- Al4 C5 Zr2 (space group R-3m), Zr-site Na (Na<sub>Zr</sub>), site fraction 1/6: DFT-LDA (remark: doubtful: it includes the strain energy of another functional's geometry) ΔE<sub>sub</sub> 6.61 eV
- Ge1 In1 Pd4 Pt1 (space group P4/mmm), Pt-site Ag (Ag<sub>Pt</sub>), site fraction 1/4: optB88-vdW (remark: doubtful: it includes the strain energy of another functional's geometry) ΔE<sub>sub</sub> 0.03 eV
- Hf2 In1 Nb2 (space group I4/mmm), In-site Sn (Sn<sub>In</sub>), site fraction 1/5: DFT (PBEsol) ΔE<sub>sub</sub> -0.41 eV
- Al1 Pd2 (space group Pnma), Pd-site Fe (Fe<sub>Pd</sub>) (site 2 of 2), site fraction 1/16: MACE-MPA-0 (machine-learned potential) ΔE<sub>sub</sub> 1.55 eV